tetragonal Al1 Nb1 Pt2 [P4/mmm] by r2SCAN -> reflectance (450 nm) 46 %, reflectance (550 nm) 48 %, reflectance (633 nm) 53 %, reflectance (650 nm) 54 %
hexagonal Al3 P1 Zr5 [P6$_3$/mcm] by r2SCAN -> reflectance (450 nm) 47 %, reflectance (550 nm) 51 %, reflectance (633 nm) 52 %, reflectance (650 nm) 54 %
rhombohedral Cu9 Ga2 Sc1 [R$\bar{3}$m] by r2SCAN -> reflectance (450 nm) 63 %, reflectance (550 nm) 66 %, reflectance (633 nm) 69 %, reflectance (650 nm) 69 %
tetragonal Au1 Ca2 Cu3 Ga4 [P$\bar{4}$m2] by r2SCAN -> reflectance (450 nm) 68 %, reflectance (550 nm) 74 %, reflectance (633 nm) 76 %, reflectance (650 nm) 76 %
tetragonal Ga1 Ni3 Sn4 Y2 [P$\bar{4}$m2] by r2SCAN -> reflectance (450 nm) 46 %, reflectance (550 nm) 49 %, reflectance (633 nm) 54 %, reflectance (650 nm) 55 %
monoclinic C3 Mo2 P3 Ti4 [C2/c] by r2SCAN -> reflectance (450 nm) 48 %, reflectance (550 nm) 50 %, reflectance (633 nm) 52 %, reflectance (650 nm) 53 %
rhombohedral Mn3 V1 Zr2 [R$\bar{3}$m] by r2SCAN -> reflectance (450 nm) 55 %, reflectance (550 nm) 53 %, reflectance (633 nm) 53 %, reflectance (650 nm) 53 %
monoclinic Ga4 Rh2 Sr3 [C2/m] by r2SCAN -> reflectance (450 nm) 48 %, reflectance (550 nm) 54 %, reflectance (633 nm) 57 %, reflectance (650 nm) 56 %